Simulation summary

[DFT (PBE)] Na2FeZnAs2 (P-4m2) (remark: not the ground state): density of states within about 0.4 eV of the Fermi level = 0.607 states/eV per atom, spin polarisation near the Fermi level = -62.36 %, largest spin moment on one atom = 2.568 μB
[DFT (PBEsol)] YSc4N5 (I4/mmm), hafnium substituting for yttrium, 1 out of 5: density of states within about 0.4 eV of the Fermi level = 0.069 states/eV per atom
[LAK] HfZr2CN2 (P3m1): density of states within about 0.4 eV of the Fermi level = 0.284 states/eV per atom
[WC] SrCd (Pm-3m), zirconium substituting for strontium, 6.25% Zr-doped: density of states within about 0.4 eV of the Fermi level = 0.686 states/eV per atom
[r2SCAN meta-GGA] Si2GeC (P-4m2): density of states within about 0.4 eV of the Fermi level = 0.120 states/eV per atom
[PBE+D3(BJ)] TiMoS2Te2 (P-6m2), niobium substituting for molybdenum, 25% Nb-doped: density of states within about 0.4 eV of the Fermi level = 0.679 states/eV per atom, spin polarisation near the Fermi level = 10.21 %, net spin moment of the cell = 0.814 μB, largest spin moment on one atom = 0.196 μB
[DFT (PBEsol)] ZrCuSiAs (P4/nmm), germanium substituting for silicon, with 25% germanium and +2% equibiaxial strain parallel to (001) in the ordered crystal's frame: density of states within about 0.4 eV of the Fermi level = 0.216 states/eV per atom
[DFT (PBEsol)] In3AlAsSb3 (R3m), neutral arsenic antisite on the aluminum site, periodic cell with 32 atoms: density of states within about 0.4 eV of the Fermi level = 0.483 states/eV per atom